Formula & Symmetry & System & Theory & Remark & Result \\
\hline
Mn_2 supported on the 0.25 ML (2×2) phase of hcp-bound O on Ru(0001) & - & - & r2SCAN+rVV10 & the slab's magnetism may be an artefact; this method missed its lab check; reactions weren't searched for, so a lower one may exist & ΔE (surface-bond-breaking vs lowest-energy intact configuration) -0.65 eV \\
amorphous phase of In-Ga-Zn-O with 3:1:2 cation stoichiometry & - & O atom (bonded to 3 In and 1 Zn; 3.93 Å from the defect) at interstitial H (charge -1; as a hydroxyl; nearest metals Ga at 2.6 Å, In at 2.7 Å, In at 2.7 Å, Zn at 2.8 Å and Zn at 2.8 Å) & DFT-r2SCAN & not checked against measurements; a learned potential made the glass; metals trap two of the electrons, and in HSE06 such forms are almost never as stable as charge +1; includes a lasting rearrangement of the glass; without the cell's charged background, about 0.2 eV higher per unit of positive charge; with the core hole its sign may differ & initial-state O 1s core-level shift (CLS) from the mean O binding energy in the defect-free film -0.01 eV; ΔEB(O 1s, initial state) with respect to the same site in the defect-free cell -0.07 eV \\
Si(111), with one H on each top Si atom & - & etch step (*Si)SiBr3 + HF(g) → *SiH + SiBr3F(g) (HF breaking the last Si-Si back bond), 1.15 nm² cell & rev-vdW-DF2//r2SCAN+rVV10 & not checked against measurements & adsorption energy E_ads before reaction (negative = exothermic) -0.21 eV; energy of reaction for infinitely separated reactants and products -0.69 eV \\
gas-phase dissociative electron attachment e⁻ + SiMe3(OiPr) → SiMe2(OiPr) + CH3⁻ & - & - & CCSD(T)//ωB97X-D3(BJ) & not checked against measurements & thermodynamic energy threshold E_thr at 0 K 3.93 eV \\
amorphous indium-gallium oxide (2:1 In:Ga) & - & H atom (neighbours In at 1.90 Å (which has 5 O), In at 2.29 Å (5 O), In at 2.33 Å (5 O); nearest O at 2.61 and 2.62 Å) at an O vacancy holding one H (charge +1; as H on metal; the missing O was bonded to 4 In; nearest metals In at 2.2 Å, In at 2.2 Å, In at 2.4 Å, In at 2.6 Å and In at 3.6 Å) & LAK on r2SCAN geometries & such values missed their lab check, which had only other elements; a learned potential made the glass & C_Q (e²qQ/h) of ²H 0.033 MHz; η (EFG) 0.62 \\
β-Ga2O3 (C2/m) with Se on 1.11% of the O sites (6.3×10²⁰ cm⁻³) & - & periodic array of neutral dopants, site beside 3 Ga (1 of them tetrahedral), at the undoped r2SCAN lattice, no spin-orbit coupling & LAK on r2SCAN geometries & not checked against measurements & calculated undoped band-gap energy Eg0 3.245 eV \\
hydroxylated α-cristobalite SiO2(101) (single silanols, 4.9 OH/nm²) & - & band of the Si-O stretch of OH bonded to Si (2 modes per cell) at the reacting site before the step Hf-O-H* + SiH(NMe2)3 → Hf-O-SiH(NMe2)2* + HNMe2 (earlier: HfCl4 binds at O-H and loses Cl as HCl, then H2O replaces the grafted group's Cl with OH, releasing HCl (three times)), 1.6 nm² cell & DFT-PBEsol & such values missed their lab check in r2SCAN+rVV10 & harmonic freq. (intensity-weighted avg.) 942 cm^-1 \\
rutile SnO2 & P4_2/mnm & bismuth at the tin position (Bi_Sn), charge 0, spin 1/2, about D2h symmetry, nucleus: Sn with 6 O at 2.04 to 2.08 Å, 3.78 Å from the atom with the most spin, mean of 4 alike & PBEsol on HSE06 geometries & the isotropic part lacks core polarization & isotropic ¹¹⁹Sn hyperfine coupling constant A_iso -285 MHz; ¹¹⁹Sn dipolar hyperfine coupling T (A∥ = a_iso + 2T) -2.83 MHz \\
rhombohedral Bi2Se3 & - & palladium interstitial defect (Pd_i) & DD-RSH-CAM & a lower state may be missing; this method missed its lab check on levels & no-phonon line energy for hole trapping by the defect in charge state 0 0.56 eV; Franck–Condon relaxation energy on hole trapping by the 0 charge state 0.72 eV \\
HCl-dosed hydroxylated m-ZrO2(001), 7.5 bridging OH/nm² before dosing and 5.6 HCl/nm² adsorbed & - & 1.07 nm² cell & HSE06//r2SCAN+rVV10 & a rebuilt layer, which a real surface needn't reach & modification-induced vacuum level shift, measured against the potential deep inside the slab 1.74 eV \\
reaction Ir(EtCp)(chd)* → Ir(cyclo[CH2CHCHCHCHCH])(EtCp)* + H* on Ir(111) precovered with 1.2 (EtCp) per nm² & - & 1.61 nm² cell, chd: 1,3-cyclohexadiene & r2SCAN+rVV10//rev-vdW-DF2 & the same calculation in rev-vdW-DF2 missed its lab check on clean surfaces' barriers & ETS − EIS, with the adsorbed reactant as initial state 0.81 eV; transition-state energy relative to that on the clean surface, both referenced to the gas phase 0.52 eV \\
2D ZrOI2 (monolayer, NbOI2 prototype) & - & in a form with no polar shift, on its own relaxed lattice & r2SCAN+rVV10 & not checked against measurements; it has no polar well & energy relative to the polar phase 0.0 meV per 8-atom cell \\
unsupported (101) nanosheet comprising 6 cationic layers of t-ZrO2 (P42/nmc) & - & indexed on a 3.6 × 3.6 × 5.2 Å cell, bare, doped with 2 Sm for Zr and 1 O vacancy per 45 Å² cell, dopants in the second cation layer & LDA on r2SCAN+rVV10 geometries & not checked against measurements & Sm doping energy relative to bixbyite Sm2O3 as reactant and monoclinic ZrO2 as product -0.641 eV per Sm; dopant-induced shift in the vacuum-level step ΔE_vac (dopant side minus far side) -1.06 eV \\
vitreous Ta2O5 & - & reaction Ta-O + CH3OH → Ta-OCH3 + H-O of one molecule with one Ta-O bond, at the bond with the lowest transition state found & rev-vdW-DF2 on r2SCAN+rVV10 geometries & barely checked against measurements; a learned potential made the glass; probably about 0.2 eV too low, to judge by coupled cluster on molecules; the search is unsure in glasses with a metal; the attacked bond doesn't fully break & activation energy Ea from the lowest-energy pre-reaction state at the bond 0.39 eV \\
Si2H6* → SiH3SiH2* + H* on CoSi2(111), Si-terminated, 1.8 PF3 nm⁻² precoverage & - & 1.12 nm² cell & RPBE//rev-vdW-DF2 & an adsorbed state may be short-lived; the barrier may be far too high, as the top wasn't joined to the reactant; no saddle, as the path falls straight to the products & maximum energy along the proposed path relative to the separately adsorbed products 1.17 eV \\
single Al adatom at a close-packed step of Pt(100) & - & - & DFT-PBEsol & the same calculation in r2SCAN+rVV10 missed its lab check on barriers & upper-terrace surface diffusion activation energy, hop mechanism 1.274 eV; edge-diffusion activation barrier at the lower step edge (hop mechanism) 0.785 eV; hopping barrier for interlayer transport down the step, measured from the upper-edge site 1.308 eV; EES (hopping), descent saddle relative to terrace saddle 0.195 eV; step-descent barrier by exchange, from the upper step edge 0.679 eV; Ehrlich–Schwöbel barrier via atomic exchange (saddle-point energy at the step minus that on the terrace) -0.434 eV \\
Ge–Si bond cleavage in Ge(SiH3)(OH)2-SiH3 (a cluster model of SiGe) by HF in aqueous solution & - & 2 further explicit waters, etchant at 1 mol/L, an alternative to the lowest path found, direct path with no adduct & r2SCAN-D4/SMD//B3LYP-D4 & this method missed its lab check; ωB97M-V's barriers for Ge and SiGe are far above those from measured etch rates & effective activation Gibbs energy at 25 °C (maximum rise above the lowest preceding minimum, reactants included) 150.3 kJ/mol \\
6-atom tin nucleus on the surface of monolayer MoTe2 & - & lowest form found, unreacted with the surface & rev-vdW-DF2 & the same calculation in r2SCAN+rVV10 missed its lab check & −E_form per atom of the adsorbed cluster, relative to isolated adatoms (positive = stable) 1.60 eV; ΔE for detaching one adatom to infinite separation on the surface 2.23 eV; energy cost of dividing into two surface-bound clusters with 4 and 2 atoms 2.41 eV; energy cost of dividing into two surface-bound clusters with 3 and 3 atoms 2.52 eV \\
4H-SiC & P6_3mc & vanadium at the silicon position next to sulfur at the carbon position, in its lowest form at each charge & DFT-HSE06 & not checked against measurements & minimum principal component of the elastic dipole tensor for q = 0 (positive = expansive) 9.6 eV; middle principal value of the elastic dipole tensor Pij at q = 0 (positive = expands the crystal) 26.2 eV; maximum eigenvalue of the elastic dipole tensor Pij for q = 0 (positive = expansive) 26.7 eV \\
a regular As-As bond near the interface of Al2O3 on As-terminated GaAs(001) & - & 1.0 Å into the GaAs from interface 1, the upper As-terminated (001) face of GaAs against Al2O3, total charge 0, reaction: As-As + NH3 → As-NH2 + H-As & r2SCAN+rVV10 + transition-state theory with a kT/h prefactor & one path at one site in one model; not checked against measurements & log10 of the ZPE-corrected forward rate constant in s⁻¹ at 125 °C -10.1; log10 of the ZPE-corrected forward rate constant in s⁻¹ at 400 °C -0.4 \\
anionic HF2⁻ cleavage of the Si–O bond in Si(CH3)2–O of the cyclic organosilicate low-k model Si(CH3)2O(SiH2O)3, aqueous & - & 3 further explicit waters, etchant at 1 mol/L, associative path & ωB97M-V/SMD//B3LYP-D4 & this method missed its lab check; the change with temperature is unreliable & effective activation Gibbs energy at 80 °C (maximum rise above the lowest preceding minimum, reactants included) 82.2 kJ/mol; base-10 logarithm of the per-bond Eyring rate in s⁻¹ at 80 °C and an etchant concentration of 1 mol L⁻¹ 0.7 \\
the reaction Mo(PhMe)2* → Mo(PhMe)* + PhMe* on Mo(110) precovered with 9.1 H per nm² & - & 1.75 nm² cell & r2SCAN+rVV10//rev-vdW-DF2 & the same calculation in rev-vdW-DF2 missed its lab check on clean surfaces' barriers; the path may rise further; any barrier to entering the layer is left out; only an estimate, as no saddle converged & transition-state energy referenced to the vapor-phase reactant -1.25 eV \\
amorphous phase of In-Ga-Zn-O with 1:4:1 cation stoichiometry & - & O atom (bonded to 3 Ga at 1.86 to 1.96 Å), defect-free, quenched sample 7 & r2SCAN with semicore states & such values missed their lab check; a learned potential made the glass & C_Q(¹⁷O) 6.59 MHz \\
amorphous phase of In-Ga-Zn-O with 1:2:1 cation stoichiometry & - & Zn atom (bonded to 4 O; 3.66 Å from the defect) at interstitial H (charge +1; as a hydroxyl; nearest metals Ga at 2.5 Å, Zn at 2.5 Å, Zn at 2.6 Å, In at 2.8 Å and Ga at 3.0 Å) & LAK on r2SCAN geometries & such values missed their lab check; a learned potential made the glass & C_Q(⁶⁷Zn) 11.9 MHz \\